Computed values

| Formula | Case | Functional | Remark | Thermochemical threshold at 0 K [eV] |
|---|---|---|---|---|
| reaction Cr(CO)4(NH3)(g) + e⁻ → Cr(CO)3(NH3)⁻(g) + CO(g) | - | ωB97M-V//ωB97X-D3(BJ) | not checked against measurements; the double hybrid and the other functionals disagree | 0.93 |
| gas-phase dissociative ionization e⁻ + NbCl5(SMe2) → NbCl4(SMe2)⁺ + Cl + 2 e⁻ | - | B2GP-PLYP-D3(BJ)//ωB97X-D3(BJ) | not checked against measurements | 10.09 |
| gas-phase dissociative electron attachment e⁻ + RhCp(C2H4) → Rh(C2H4)⁻ + Cp | - | CCSD(T)//ωB97X-D3(BJ) | not checked against measurements; some of this molecule's thresholds have a large triples correction | 2.98 |
| the gas-phase dissociative electron attachment e⁻ + YEt2(NH2) → YEt2 + NH2⁻ | - | PBE0-D3(BJ)//ωB97X-D3(BJ) | not checked against measurements | 3.58 |
| reaction Cr(CO)5(NH3)(g) + e⁻ → Cr(CO)5⁻(g) + NH3(g) | - | r2SCAN-D4//ωB97X-D3(BJ) | not checked against measurements | -1.13 |
| gas-phase dissociative ionization e⁻ + TiF3(NMe2) → TiF3 + NMe2⁺ (rearranged) + 2 e⁻ | - | ωB97M-V//ωB97X-D3(BJ) | not checked against measurements; unsure, as CCSD(T) disagrees | 8.77 |
| gas-phase electron-impact process NbCl5·py + e⁻ → NbCl5⁺ + py + 2 e⁻ | py: pyridine | B2GP-PLYP-D3(BJ)//ωB97X-D3(BJ) | not checked against measurements | 11.41 |
| electron ionization of gaseous Cr(CO)4(NH3) with neutral loss of Cr(CO)4 to leave NH3⁺ and 2 free electrons | - | r2SCAN-D4//ωB97X-D3(BJ) | not checked against measurements | 11.36 |
| gas-phase ion-pair formation e⁻ + Sn(hmds)(OH) → Sn(hmds)⁺ + OH⁻ + e⁻ | hmds: bis(trimethylsilyl)amido | B2GP-PLYP-D3(BJ)//ωB97X-D3(BJ) | not checked against measurements | 7.92 |
| the gas-phase dissociative ionization e⁻ + Mg(NHMe)(NEtMe) → Mg(NEtMe)⁺ (rearranged) + NHMe + 2 e⁻ | - | CCSD(T)//ωB97X-D3(BJ) | not checked against measurements | 9.86 |
| gas-phase dissociative ionization e⁻ + Ti(NMe2)3(OSiH3) → Ti(NMe2)3⁺ + SiH3O + 2 e⁻ | - | ωB97M-V//ωB97X-D3(BJ) | not checked against measurements | 10.99 |
| the gas-phase dissociative electron attachment e⁻ + Co(MeCp)(C4H6) → Co(MeCp)⁻ + 1,3-C4H6 | ligand: butadiene | PBE0-D3(BJ)//ωB97X-D3(BJ) | not checked against measurements | 1.66 |
| the gas-phase dissociative electron attachment e⁻ + Co(MeCp)(chd) → Co(chd)⁻ + MeCp | chd: 1,3-cyclohexadiene | B2GP-PLYP-D3(BJ)//ωB97X-D3(BJ) | not checked against measurements; the double hybrid and the other functionals disagree; a ground state's spin is unsure | 5.29 |
| the gas-phase dissociative ionization e⁻ + GaCl2(iPr-amd) → GaCl2⁺ + iPr-amd + 2 e⁻ | iPr-amd: N,N'-diisopropylacetamidinato | PBE0-D3(BJ)//ωB97X-D3(BJ) | not checked against measurements | 12.34 |
| gas-phase dissociative electron attachment e⁻ + MnEt(CO)4 → Mn(CO)4 + C2H5⁻ | - | ωB97M-V//ωB97X-D3(BJ) | not checked against measurements; the double hybrid and the other functionals disagree; a ground state's spin is unsure | 2.92 |
| the gas-phase dissociative ionization e⁻ + SeCl(NiPr2) → Se(NiPr2)⁺ + Cl + 2 e⁻ | - | ωB97M-V//ωB97X-D3(BJ) | not checked against measurements | 9.86 |
| gas-phase dissociative electron attachment e⁻ + ZnMe2(NCMe) → ZnMe(NCMe)⁻ (as loosely held pieces) + CH3 | NCMe: acetonitrile | CCSD(T)//ωB97X-D3(BJ) | not checked against measurements | 2.13 |
| the gas-phase dissociative electron attachment e⁻ + Hf(NMe2)3(O2CH) → Hf(NMe2)2(O2CH)⁻ + NMe2 | - | B2GP-PLYP-D3(BJ)//ωB97X-D3(BJ) | not checked against measurements | 3.87 |
| gas-phase dissociative electron attachment e⁻ + PtMe3(NH2) → PtMe3 + NH2⁻ | - | ωB97M-V//ωB97X-D3(BJ) | not checked against measurements | 1.87 |
| gas-phase dissociative ionization e⁻ + AsMe2(NHtBu) → AsMe2⁺ + NHtBu + 2 e⁻ | - | PBE0-D3(BJ)//ωB97X-D3(BJ) | not checked against measurements | 10.47 |